Calculated properties

Be2 Se1 Te1 (I-42d), +1.5% biaxial strain parallel to (100) by r2SCAN meta-GGA → ΔE vs. the undeformed cell 3.401 meV/atom, mean in-plane stress σ_∥ (positive = tensile) 1.794 GPa
Ge1 N2 O1 Si1 (P1), +0.75% biaxial strain parallel to (001) by r2SCAN meta-GGA (remark: without LO-TO splitting) → top zone-centre optical mode 959 cm-1
C1 Ge1 Pb4 (Cm) by HSE06 hybrid DFT → theoretical band gap 0.00 eV
B1 YN, (001)-plane biaxial strain: +1.5%, cell clamped out of plane by PET-OMAD-S (machine-learned potential) → ΔE vs. the undeformed cell 7.628 meV/atom, mean in-plane stress σ_∥ (positive = tensile) 5.519 GPa
O6 Sr3 Y2 (I4/mmm) by SevenNet-0 (machine-learned potential) (remark: without LO-TO splitting) → top zone-centre optical mode 584 cm-1
Mo1 Nb1 Pt6 Zn4 (I4/mmm) by HSEsol → DOS within ~0.4 eV of E_F 0.308 states/eV per atom
ZrWNb2N4 (P3m1) by DFT (PBEsol) → bulk modulus 328 GPa
C1 Si6 Sn1 (P-42m), +2.4% biaxial strain parallel to (001) by HSEsol → ΔE vs. the undeformed cell 11.56 meV/atom, mean in-plane stress σ_∥ (positive = tensile) 4.220 GPa
C6 Hf1 Nb3 Ta2 (P3m1) by r2SCAN meta-GGA → formation energy per atom -0.79 eV atom⁻¹
S2 Se2 Tl3 V1 (Fmm2) by r2SCAN+SOC → atomic volume 28.5 Å^3/atom
CrCu3Te3Se (R3m) by r2SCAN meta-GGA → DOS within ~0.4 eV of E_F 0.477 states/eV per atom, spin polarization near the Fermi level 30.43 %, highest Gamma-point phonon wavenumber of the calculated cell 298.4 cm-1, largest atomic spin magnetic moment 2.302 μB, formation energy referenced to the P-43m phases of CrCu3Se4 and CrCu3Te4 2.001 meV/atom
Al1 As4 B1 Ga2 (R3m) by DFT (PBEsol) → G_H 46.76 GPa, E_Hill 117.2 GPa, C11 140.5 GPa, C12 46.79 GPa, C13 40.11 GPa, C33 177.6 GPa
Cu2 Ta1 (Fmmm) by r2SCAN meta-GGA → atomic volume 13.7 Å^3/atom
F3 Li3 Mo1 O3 (R3), +1% biaxial strain parallel to (0001) by DFT (PBEsol) → frequency of the lowest Γ-point optical mode (negative values denote imaginary frequencies) 149.8 cm-1, average ε_∞ 2.978, static refractive index n(0) averaged over directions 1.726, refractive index difference n_e − n_o -0.135
KIn3Br4 (Cmmm) by DFT (PBEsol) → Debye temperature (elastic) 128.4 K
CsCl-type MnPd by DFT (PBEsol) (remark: not the ground state) → DOS within ~0.2 eV of E_F 0.584 states/eV per atom, spin polarization near the Fermi level -54.98 %, largest atomic spin magnetic moment 3.949 μB [lab value: MnPd (P4/mmm): ordered moment 4.4 μB (for Mn, neutron diffraction)]
Au1 Pt1 Ti1 (I4mm) by HSE06 hybrid DFT → DOS within ~0.2 eV of E_F 0.299 states/eV per atom, average electron speed at the Fermi level 5.773 10⁵ m/s
InBi2O4Br (P4/mmm) by MACE-MPA-0 (machine-learned potential) → frequency of the lowest Γ-point optical mode (negative values denote imaginary frequencies) 28.88 cm-1
Au5 Mn1 (P-62m) by DFT (PBEsol) (remark: without LO-TO splitting) → top zone-centre optical mode 171 cm-1
Al1 Ca3 Cd1 Mg1 (I4/mmm) by PET-MAD-S 1.6 (machine-learned potential) → G_H 18.58 GPa, E_Hill 46.38 GPa, highest Gamma-point phonon wavenumber of the calculated cell 221.3 cm-1, formation energy referenced to the P4/mmm phases of Ca3Mg2Al and Ca3Cd2Al 5.393 meV/atom, VRH Poisson's ratio 0.248, longitudinal sound speed in the polycrystalline material 4.449 km s⁻¹
Ir3 Si1 (I4/mcm) by MS-PBEl → DOS within ~0.2 eV of E_F 0.535 states/eV per atom
Mg6CdZnO8 (P4/mmm) by HSE06 hybrid DFT → atomic volume 10.0 Å^3/atom
Al1 Cu1 Se2 (R3m) by rVV10 (remark: without LO-TO splitting) → top zone-centre optical mode 392 cm-1
K1 Li1 Na1 Te4 V1 (I-4) by r2SCAN+D3(BJ) → average electron effective mass 0.87 m_0